Computed values

When orthorhombic As1 Ba1 F1 (Cmcm) is calculated with PET-MAD-S 1.6 (machine-learned potential), the cell volume per atom is 23.9 Å³/atom.
When cubic Ge1 Hf1 Ir1 Li1 (F4̄3m) (in the LiHfIrSn lattice) is calculated with HSE12, the computed bandgap is 1.45 eV.